CrF6PbRb [P3]
functional: r²SCAN+U shifted to the HSE06 gap
onset of direct absorption at 1 per μm: 5.57 eV
calculated onset above band gap: 0.11 eV
onset of direct absorption at 10 per μm: 7.88 eV
direct absorption at 589 nm: 0.00 per μm
efficiency of an ideal solar cell 0.5 μm thick by direct absorption: 0.0 %

CdZr2TeO8 [Cmmm]
functional: r²SCAN shifted to the HSE06 gap
onset of direct absorption at 1 per μm: 4.66 eV
calculated onset above band gap: 0.86 eV
onset of direct absorption at 10 per μm: 5.07 eV
direct absorption at 589 nm: 0.00 per μm
efficiency of an ideal solar cell 0.5 μm thick by direct absorption: 0.0 %

C5H9LuN2O8 [C2221]
functional: r²SCAN+rVV10 shifted to the HSE06 gap
onset of direct absorption at 1 per μm: 6.44 eV
calculated onset above band gap: 0.11 eV
onset of direct absorption at 10 per μm: 6.82 eV
direct absorption at 589 nm: 0.00 per μm
efficiency of an ideal solar cell 0.5 μm thick by direct absorption: 0.0 %

K2NaV5O14·5H2O [P-1]
functional: r²SCAN shifted to the HSE06 gap
onset of direct absorption at 1 per μm: 3.75 eV
calculated onset above band gap: 0.01 eV
onset of direct absorption at 10 per μm: 3.83 eV
direct absorption at 589 nm: 0.00 per μm
efficiency of an ideal solar cell 0.5 μm thick by direct absorption: 0.4 %

Ba6Mn2Na2O17Ta2 [P-3m1]
functional: r²SCAN+U shifted to the HSE06 gap
onset of direct absorption at 1 per μm: 3.48 eV
calculated onset above band gap: 0.10 eV
onset of direct absorption at 10 per μm: 5.27 eV
direct absorption at 589 nm: 0.00 per μm
efficiency of an ideal solar cell 0.5 μm thick by direct absorption: 1.3 %

HfMnO3 [R-3]
functional: r²SCAN+U shifted to the HSE06 gap
onset of direct absorption at 1 per μm: 5.07 eV
calculated onset above band gap: 0.28 eV
onset of direct absorption at 10 per μm: 5.18 eV
direct absorption at 589 nm: 0.00 per μm
efficiency of an ideal solar cell 0.5 μm thick by direct absorption: 0.0 %

LiS2Tb [R-3m]
functional: r²SCAN shifted to the HSE06 gap
remark: 4f levels left out
onset of direct absorption at 1 per μm: 3.87 eV
calculated onset above band gap: 1.07 eV
onset of direct absorption at 10 per μm: 3.91 eV
direct absorption at 589 nm: 0.00 per μm
efficiency of an ideal solar cell 0.5 μm thick by direct absorption: 0.1 %

As2Cs4O5 [Cm]
functional: r²SCAN+rVV10 shifted to the HSE06 gap
onset of direct absorption at 1 per μm: 3.92 eV
calculated onset above band gap: 0.04 eV
onset of direct absorption at 10 per μm: 4.28 eV
direct absorption at 589 nm: 0.00 per μm
efficiency of an ideal solar cell 0.5 μm thick by direct absorption: 0.1 %

C16H17ClO [P-1]
functional: r²SCAN+rVV10 shifted to the HSE06 gap
onset of direct absorption at 1 per μm: 4.16 eV
calculated onset above band gap: 0.09 eV
onset of direct absorption at 10 per μm: 4.17 eV
direct absorption at 589 nm: 0.00 per μm
efficiency of an ideal solar cell 0.5 μm thick by direct absorption: 0.0 %

KMg4O12P3 [Pnnm]
functional: r²SCAN shifted to the HSE06 gap
onset of direct absorption at 1 per μm: 8.08 eV
calculated onset above band gap: 1.08 eV
onset of direct absorption at 10 per μm: 8.72 eV
direct absorption at 589 nm: 0.00 per μm
efficiency of an ideal solar cell 0.5 μm thick by direct absorption: 0.0 %

Ba3CrLuS6 [R-3c]
functional: r²SCAN+rVV10 shifted to the HSE06 gap
onset of direct absorption at 1 per μm: 2.97 eV
calculated onset above band gap: 0.04 eV
onset of direct absorption at 10 per μm: 3.26 eV
direct absorption at 589 nm: 0.00 per μm
efficiency of an ideal solar cell 0.5 μm thick by direct absorption: 5.0 %

AgCs2F12Ga3 [R-3m]
functional: r²SCAN shifted to the HSE06 gap
onset of direct absorption at 1 per μm: 6.12 eV
calculated onset above band gap: 1.26 eV
onset of direct absorption at 10 per μm: 8.33 eV
direct absorption at 589 nm: 0.00 per μm
efficiency of an ideal solar cell 0.5 μm thick by direct absorption: 0.0 %

Cs2F5NaNbO [I4mm]
functional: r²SCAN shifted to the HSE06 gap
onset of direct absorption at 1 per μm: 3.70 eV
calculated onset above band gap: 0.46 eV
onset of direct absorption at 10 per μm: 7.54 eV
direct absorption at 589 nm: 0.00 per μm
efficiency of an ideal solar cell 0.5 μm thick by direct absorption: 0.3 %

C4H3BrN2 [P21/c]
functional: r²SCAN+rVV10 shifted to the HSE06 gap
onset of direct absorption at 1 per μm: 4.54 eV
calculated onset above band gap: 0.04 eV
onset of direct absorption at 10 per μm: 4.76 eV
direct absorption at 589 nm: 0.00 per μm
efficiency of an ideal solar cell 0.5 μm thick by direct absorption: 0.0 %

K3LiP2O7 [C2221]
functional: r²SCAN shifted to the HSE06 gap
onset of direct absorption at 1 per μm: 8.14 eV
calculated onset above band gap: 1.26 eV
onset of direct absorption at 10 per μm: 8.78 eV
direct absorption at 589 nm: 0.00 per μm
efficiency of an ideal solar cell 0.5 μm thick by direct absorption: 0.0 %

La2MgMnO6 [R-3]
functional: r²SCAN+U shifted to the HSE06 gap
onset of direct absorption at 1 per μm: 4.29 eV
calculated onset above band gap: 0.26 eV
onset of direct absorption at 10 per μm: 4.50 eV
direct absorption at 589 nm: 0.00 per μm
efficiency of an ideal solar cell 0.5 μm thick by direct absorption: 0.0 %

ClF2RbSn [Cm]
functional: r²SCAN+rVV10 shifted to the HSE06 gap
onset of direct absorption at 1 per μm: 4.78 eV
calculated onset above band gap: 0.30 eV
onset of direct absorption at 10 per μm: 5.04 eV
direct absorption at 589 nm: 0.00 per μm
efficiency of an ideal solar cell 0.5 μm thick by direct absorption: 0.0 %

NiSeO3 [Pnma]
functional: r²SCAN+U shifted to the HSE06 gap
onset of direct absorption at 1 per μm: 4.62 eV
calculated onset above band gap: 0.20 eV
onset of direct absorption at 10 per μm: 4.80 eV
direct absorption at 589 nm: 0.00 per μm
efficiency of an ideal solar cell 0.5 μm thick by direct absorption: 0.0 %

NbO5V [P21/c]
functional: r²SCAN shifted to the HSE06 gap
onset of direct absorption at 1 per μm: 3.68 eV
calculated onset above band gap: 0.30 eV
onset of direct absorption at 10 per μm: 4.01 eV
direct absorption at 589 nm: 0.00 per μm
efficiency of an ideal solar cell 0.5 μm thick by direct absorption: 0.8 %

Br2Cl2KNbO [C2]
functional: r²SCAN+rVV10 shifted to the HSE06 gap
onset of direct absorption at 1 per μm: 3.31 eV
calculated onset above band gap: 0.31 eV
onset of direct absorption at 10 per μm: 3.50 eV
direct absorption at 589 nm: 0.00 per μm
efficiency of an ideal solar cell 0.5 μm thick by direct absorption: 2.1 %

B4TeO8 [C2/c]
functional: r²SCAN shifted to the HSE06 gap
onset of direct absorption at 1 per μm: 5.69 eV
calculated onset above band gap: 0.14 eV
onset of direct absorption at 10 per μm: 5.84 eV
direct absorption at 589 nm: 0.00 per μm
efficiency of an ideal solar cell 0.5 μm thick by direct absorption: 0.0 %

Ag2AuF6Ga [C2/m]
functional: r²SCAN shifted to the HSE06 gap
onset of direct absorption at 1 per μm: 3.08 eV
calculated onset above band gap: 0.24 eV
onset of direct absorption at 10 per μm: 3.63 eV
direct absorption at 589 nm: 0.00 per μm
efficiency of an ideal solar cell 0.5 μm thick by direct absorption: 3.7 %

Fe3H6O14S2Tl [R-3m]
functional: r²SCAN+U shifted to the HSE06 gap
onset of direct absorption at 1 per μm: 2.91 eV
calculated onset above band gap: 0.18 eV
onset of direct absorption at 10 per μm: 3.89 eV
direct absorption at 589 nm: 0.00 per μm
efficiency of an ideal solar cell 0.5 μm thick by direct absorption: 5.9 %

Cu2MgMn4O24P6 [P1]
functional: r²SCAN+U shifted to the HSE06 gap
onset of direct absorption at 1 per μm: 2.98 eV
calculated onset above band gap: 0.09 eV
onset of direct absorption at 10 per μm: 3.49 eV
direct absorption at 589 nm: 0.00 per μm
efficiency of an ideal solar cell 0.5 μm thick by direct absorption: 4.7 %

Cl5FeMnRb [C2/c]
functional: r²SCAN+U+rVV10 shifted to the HSE06 gap
onset of direct absorption at 1 per μm: 3.97 eV
calculated onset above band gap: 0.38 eV
onset of direct absorption at 10 per μm: 5.45 eV
direct absorption at 589 nm: 0.00 per μm
efficiency of an ideal solar cell 0.5 μm thick by direct absorption: 0.2 %

FeOF (iron oxyfluoride) [Pmc21]
functional: r²SCAN+U shifted to the HSE06 gap
onset of direct absorption at 1 per μm: 3.93 eV
calculated onset above band gap: 0.17 eV
onset of direct absorption at 10 per μm: 4.04 eV
direct absorption at 589 nm: 0.00 per μm
efficiency of an ideal solar cell 0.5 μm thick by direct absorption: 0.1 %

Na2BaTiO4 [I-42m]
functional: r²SCAN shifted to the HSE06 gap
onset of direct absorption at 1 per μm: 6.12 eV
calculated onset above band gap: 0.40 eV
onset of direct absorption at 10 per μm: 6.36 eV
direct absorption at 589 nm: 0.00 per μm
efficiency of an ideal solar cell 0.5 μm thick by direct absorption: 0.0 %

C13H11BrN2O [P-1]
functional: r²SCAN+rVV10 shifted to the HSE06 gap
onset of direct absorption at 1 per μm: 3.65 eV
calculated onset above band gap: 0.11 eV
onset of direct absorption at 10 per μm: 3.66 eV
direct absorption at 589 nm: 0.00 per μm
efficiency of an ideal solar cell 0.5 μm thick by direct absorption: 0.7 %

AuCs3F2 [Pmc21]
functional: r²SCAN+rVV10 shifted to the HSE06 gap
onset of direct absorption at 1 per μm: 2.90 eV
calculated onset above band gap: 0.02 eV
onset of direct absorption at 10 per μm: 3.52 eV
direct absorption at 589 nm: 0.00 per μm
efficiency of an ideal solar cell 0.5 μm thick by direct absorption: 5.7 %

BaNb2O7Rb2 [C2/m]
functional: r²SCAN shifted to the HSE06 gap
onset of direct absorption at 1 per μm: 4.29 eV
calculated onset above band gap: 1.15 eV
onset of direct absorption at 10 per μm: 4.47 eV
direct absorption at 589 nm: 0.00 per μm
efficiency of an ideal solar cell 0.5 μm thick by direct absorption: 0.2 %

LaO2PrTe [I4mm]
functional: r²SCAN shifted to the HSE06 gap
remark: 4f levels left out
onset of direct absorption at 1 per μm: 3.00 eV
calculated onset above band gap: 0.44 eV
onset of direct absorption at 10 per μm: 3.14 eV
direct absorption at 589 nm: 0.00 per μm
efficiency of an ideal solar cell 0.5 μm thick by direct absorption: 3.8 %

C14H14F2N2NiO10S2 [P-1]
functional: r²SCAN+rVV10 shifted to the HSE06 gap
onset of direct absorption at 1 per μm: 4.40 eV
calculated onset above band gap: 0.10 eV
onset of direct absorption at 10 per μm: 5.36 eV
direct absorption at 589 nm: 0.00 per μm
efficiency of an ideal solar cell 0.5 μm thick by direct absorption: 0.0 %